Calculated properties

At the RPBE level, Cl substitution for Ti at the (113) TB of C54 TiSi2 (A = 0.72 nm² per solute, unit cell set with c > b > a) (remark: not checked against measurements; the solute relaxes over 1 Å off that site) shows a segregation energy from a substitutional site in bulk TiSi2 (negative if bound) (most stable site) of -2.82 eV.
At the r2SCAN meta-GGA level, S substituting for Si at the coincidence interface of C54 TiSi2(001) with Si-terminated 3C-SiC(111) (substituting on the most open Si site, one solute atom per 0.59 nm², matched at 3:7 surface cells, rotated by 10.7°, SiC strained by 1.6% and 1%, with a the shortest axis and c the longest) (remark: not checked against measurements; an idealized interface, with no sites tried inside the SiC) shows a segregation energy from a substitutional site in bulk TiSi2 (negative if bound) of 0.05 eV.
At the r2SCAN meta-GGA level, S substituting for Si at the coincidence interface of C54 TiSi2(001) with Ti-terminated TiN(111) (substituting on the most compressed Si site, one solute atom per 1.38 nm², matched at 7:19 surface cells, rotated by 4.2°, TiN strained by -3.1% and -3.6%, with a the shortest axis and c the longest) (remark: not checked against measurements; an idealized interface, with no sites tried inside the TiN; may not be fully relaxed; the host has moments that may be an artifact; the interface was relaxed in a higher electronic state) shows a segregation energy from a substitutional site in bulk TiSi2 (negative if bound) of -0.19 eV.